Simulation summary

crystal & space group & system & functional & remark & largest displacement of a host atom [angstrom] \\
\hline
HfPd$_{9}$Bi$_{2}$ & P4/mmm & neutral interstitial Bi, 24-atom supercell & r²SCAN & - & 0.886 \\
MgCd2Zn2O5 & Cm & neutral Mg interstitial, 30-atom cell & r²SCAN & - & 1.205 \\
Sr$_{2}$SnS$_{3}$Se & Ama2 & neutral S vacancy (3-fold site), 28-atom supercell & HSE & - & 0.478 \\
Rb$_{2}$MgFeH$_{6}$ & P$\bar{3}$m1 & neutral interstitial Fe, 60-atom supercell & HSE & - & 0.874 \\
WRu$_{3}$Si$_{2}$ & P4/mmm & neutral interstitial N, 24-atom supercell & r²SCAN & - & 0.162 \\
Sc$_{2}$HfB$_{6}$ & P6/mmm & neutral interstitial C, 27-atom supercell & r²SCAN & - & 0.471 \\
Co$_{2}$Pd$_{3}$ & R$\bar{3}$m & neutral Co vacancy, 35-atom supercell & r²SCAN & doubtful: the cells may differ in a second way, such as a distortion that only some of them made, so their differences needn't come from the stated change & 0.184 \\
Sr2CdTeO6 & C2/m & neutral O vacancy (4-fold site), 30-atom cell & r²SCAN & - & 0.545 \\
CrAuF6 & R-3 & neutral F interstitial, 32-atom cell & r²SCAN & - & 1.075 \\
Zr$_{6}$CoAs$_{2}$ & P31m & neutral interstitial Co, 27-atom supercell & r²SCAN & - & 0.437 \\
brownmillerite Sr$_{2}$MnGaO$_{5}$ & - & neutral interstitial Cu, 36-atom supercell & r²SCAN & - & 0.584 \\
Ta$_{2}$VO$_{6}$ & C2/m & neutral O vacancy (next to 1 Ta), 36-atom supercell & HSE & - & 0.211 \\